Calculated properties

GGA-PBEsol run on W2Nb2Si7Ge [I4mm] finished: lowest optical phonon at the zone centre (negative if imaginary) = 150.9 cm⁻¹
GGA-PBEsol run on cesium zinc phosphide (CsZnP) [P63/mmc] finished: lowest optical phonon at the zone centre (negative if imaginary) = 41.34 cm⁻¹
GGA-PBEsol run on magnesium cadmium oxide (Mg5CdO6) [P-3m1] finished: lowest optical phonon at the zone centre (negative if imaginary) = 85.21 cm⁻¹, mean lattice thermal conductivity at 300 K = 12.17 W/(m K), lattice thermal conductivity across the c axis at 300 K = 15.03 W/(m K), lattice thermal conductivity along the c axis at 300 K = 6.459 W/(m K), mean lattice thermal conductivity at 300 K with a single isotope of each element = 12.80 W/(m K)
SevenNet-l3i5 (machine-learned potential) run on Y3GaO6 [Cmc21], at 12 GPa finished: lowest optical phonon at the zone centre (negative if imaginary) = 91.06 cm⁻¹
PET-OMAD-S (machine-learned potential) run on WNbSi2 [P4mm] finished: lowest optical phonon at the zone centre (negative if imaginary) = 160.3 cm⁻¹
PET-OMat-S (machine-learned potential) run on Y3GaAlN5 [I4mm] finished: lowest optical phonon at the zone centre (negative if imaginary) = -278.8 cm⁻¹
PET-MAD-S 1.6 (machine-learned potential) run on gold vanadium selenide (Au3VSe4) [P-43m], -0.75% biaxial strain in the (110) plane finished: lowest optical phonon at the zone centre (negative if imaginary) = 20.63 cm⁻¹
SevenNet-0 (machine-learned potential) run on silver zinc vanadium oxide (AgZnVO4) [I-4], +1.6% biaxial strain in the (100) plane, other dimensions held finished: lowest optical phonon at the zone centre (negative if imaginary) = 49.01 cm⁻¹